Simulation summary

r2SCAN with semicore states gives a Ga atom (bonded to 5 O at 1.84 to 2.34 Å) in amorphous In-Ga-Zn-O (In:Ga:Zn = 2:3:1) (defect-free quenched configuration #3) (remark: such values missed their lab check; a learned potential made the glass) a gallium-71 quadrupolar coupling C_Q of -6.9 MHz.
r²SCAN predicts that a Ga atom (bonded to 4 O; 3.80 Å from the defect) at an O vacancy with one H 2.4 Å away (charge -1; as H on metal; the missing O was bonded to 2 Ga and 1 Zn; the metals nearest to the vacant site are Ga at 1.5 Å, Zn at 1.7 Å, Ga at 2.1 Å, Ga at 2.6 Å and Ga at 2.9 Å) in amorphous ternary oxide containing gallium and zinc in a mole ratio of 5 to 1 (remark: such values missed their lab check; a learned potential made the glass; metals trap two of the electrons) has a gallium-71 quadrupolar coupling C_Q of 8.1 MHz and a η$_Q$ of 0.36.
LAK on r2SCAN geometries gives a Ga atom (bonded to 4 O; 3.30 Å from the defect) at interstitial H (charge -1; as a hydroxyl; nearest metals Ga at 2.4 Å, Zn at 2.4 Å, Ga at 2.5 Å, Ga at 2.5 Å and In at 2.8 Å) in amorphous In-Ga-Zn oxide (In:Ga:Zn = 1:4:1) (remark: such values missed their lab check; a learned potential made the glass; metals trap two of the electrons, and in HSE06 such forms are almost never as stable as charge +1) a gallium-71 quadrupolar coupling C_Q of -12.5 MHz.
r2SCAN with semicore states gives a Ga atom (bonded to 5 O at 1.90 to 2.03 Å) (the higher in coupling of 2 such) in amorphous In-Ga oxide (In:Ga = 1:5) (defect-free, quenched sample 3) (remark: such values missed their lab check; a learned potential made the glass) a gallium-71 quadrupolar coupling C_Q of -16.5 MHz.